Simulation summary

optB88-vdW//rev-vdW-DF2 run on cyclo[C(CH₃)(O)CHCHCHCH]* + * → cyclo[C(CH₃)(O)CHCCHCH]* + H* over Rh(100) (remark: not checked against measurements) finished: ΔE_rxn (species adsorbed separately) = 0.54 eV
RPBE//rev-vdW-DF2 run on reaction Ir(MeCp)(cod)* → Ir(cyclo[CCH2CH2CHCHCH2CH2CH])(MeCp)* + H* on Ir(111) precovered with 5.0 O per nm², 1.61 nm² cell, cod: 1,5-cyclooctadiene (remark: this method puts whole depositions too far uphill; an adsorbate's ring lies on the surface, and has nearly left its metal) finished: ΔE_rxn (species adsorbed separately) = 0.17 eV